Computed values

crystal & space group & case & method & remark & result \\
\hline
Al$_{3}$Hf intermetallic & I4/mmm & O-for-Al substitution (O$_{\mathrm{Al}}$), D0_22-ordered, aluminum site at Wyckoff 2b & PBEsol + defect scattering theory & not checked against measurements & residual resistivity in the dilute limit (averaged over directions) 46.7 μΩ cm per at.% \\
Mo5Si3 & I4/mcm & Mo vacancy, the 4b Mo site & LAK + defect scattering theory & not checked against measurements & residual resistivity in the dilute limit (averaged over directions) 46.1 μΩ cm per at.% \\
TiSi & Pnma & off-center O on Si's site & r2SCAN + defect scattering theory & not checked against measurements; only the initial slope, as a whole at.% may add far less & residual resistivity in the dilute limit (averaged over directions) 34.3 μΩ cm per at.%; residual resistivity in the dilute limit (along a) 36.5 μΩ cm per at.%; residual resistivity in the dilute limit (along b) 32.9 μΩ cm per at.%; residual resistivity in the dilute limit (along c) 33.4 μΩ cm per at.% \\
Al$_{2}$Lu intermetallic & Fd$\bar{3}$m & missing Al atom (v$_{\mathrm{Al}}$) & LAK + defect scattering theory & not checked against measurements & residual resistivity in the dilute limit 24.8 μΩ cm per at.% \\
Ir & Fm$\bar{3}$m & substitutional Cu (Cu$_{\mathrm{Ir}}$) & RPBE + defect scattering theory & - & residual resistivity in the dilute limit 3.60 μΩ cm per at.% \\
hafnium silicide HfSi & Pnma & interstitial Hf (Hf$_{\mathrm{i}}$), after kicking one silicon atom out of its site & RPBE + defect scattering theory & not checked against measurements; only the initial slope, as a whole at.% may add far less; less reliable, as a host atom has left its site; spin-orbit coupling would change it & residual resistivity in the dilute limit (averaged over directions) 125 μΩ cm per at.% \\
Ru$_{2}$Al$_{3}$ intermetallic & I4/mmm & interstitial C (C$_{\mathrm{i}}$) & r2SCAN + defect scattering theory & not checked against measurements; may not be converged with the cell's size & residual resistivity in the dilute limit (averaged over directions) 41.4 μΩ cm per at.%; residual resistivity in the dilute limit (along a) 18.6 μΩ cm per at.%; residual resistivity in the dilute limit (along c) 86.9 μΩ cm per at.% \\
RhAl intermetallic & Pm$\bar{3}$m & W-for-Al substitution (W$_{\mathrm{Al}}$) & r2SCAN + defect scattering theory & not checked against measurements & residual resistivity in the dilute limit 34.1 μΩ cm per at.% \\
Ag & Fm$\bar{3}$m & substitutional Sn (Sn$_{\mathrm{Ag}}$) & RPBE + defect scattering theory & - & residual resistivity in the dilute limit 4.42 μΩ cm per at.% \\
cobalt silicide CoSi$_{2}$ & Fm$\bar{3}$m & Mg-for-Co substitution (Mg$_{\mathrm{Co}}$) & LAK + defect scattering theory & not checked against measurements & residual resistivity in the dilute limit 13.4 μΩ cm per at.% \\
nickel silicide NiSi & Pnma & Zn-for-Si substitution (Zn$_{\mathrm{Si}}$) & PBEsol + defect scattering theory & not checked against measurements & residual resistivity in the dilute limit (averaged over directions) 3.33 μΩ cm per at.% \\
Au & Fm$\bar{3}$m & substitutional Cl (Cl$_{\mathrm{Au}}$) & r2SCAN + defect scattering theory & - & residual resistivity in the dilute limit 7.60 μΩ cm per at.% \\
Al$_{3}$Ti intermetallic & I4/mmm & W-for-Ti substitution (W$_{\mathrm{Ti}}$), Al3Ti-type structure & PBEsol + defect scattering theory & not checked against measurements & residual resistivity in the dilute limit (averaged over directions) 11.6 μΩ cm per at.% \\
Al$_{3}$Sc intermetallic & Pm$\bar{3}$m & Mo-for-Sc substitution (Mo$_{\mathrm{Sc}}$) & PBEsol + defect scattering theory & not checked against measurements & residual resistivity in the dilute limit 13.8 μΩ cm per at.% \\
Al5W & P6322 & Al vacancy, the 6g Al site & r2SCAN + defect scattering theory & not checked against measurements; only the initial slope, as a whole at.% may add far less; may not be converged with the cell's size & residual resistivity in the dilute limit (averaged over directions) 11.5 μΩ cm per at.%; residual resistivity in the dilute limit (along a) 11.1 μΩ cm per at.%; residual resistivity in the dilute limit (along c) 12.2 μΩ cm per at.% \\
Al$_{3}$Zr intermetallic & I4/mmm & Mg-for-Zr substitution (Mg$_{\mathrm{Zr}}$), Al3Zr-type structure & r2SCAN + defect scattering theory & not checked against measurements & residual resistivity in the dilute limit (averaged over directions) 32.3 μΩ cm per at.%; residual resistivity in the dilute limit (along a) 24.8 μΩ cm per at.%; residual resistivity in the dilute limit (along c) 47.4 μΩ cm per at.% \\